- InGaZnO4 in the amorphous phase, O atom (neighbours Zn at 1.95 Å (which has 4 O), Zn at 1.97 Å (4 O), In at 2.14 Å (6 O), In at 2.28 Å (6 O)), defect-free, quenched sample 2, 1 eV broadening, energy scale calibrated to ZnO's measured peak: LAK with a full core hole on r2SCAN geometries (remark: such values missed their lab check; a learned potential made the glass) rising-edge energy at 0.25 Mb in the O K-edge absorption spectrum 531.69 eV, normalized first moment of the O K-edge XAS spectrum over 528–548 eV 538.31 eV, photon energy of the 1st of 2 absorption maxima at the oxygen K edge 533.5 eV, energy of the 2nd of 2 peaks in the O K-edge XANES 537.3 eV
- CH3-capped (101) facet of SiO2 in the α-cristobalite phase with 4.9 Si–CH3 bonds per nm², F atom (bonded to Si of the surface) of reacted ClF3 (split into ClF (with no bond to the surface), CH3F (with CH3 from the slab, with no bond to the surface) and F (on Si)), coverage 0.61 per nm²: r2SCAN+rVV10 (remark: other products may be lower) fluorine–silicon bond distance to the surface 1.61 Å, vertical position with respect to the top non-H surface atom prior to adsorption -0.8 Å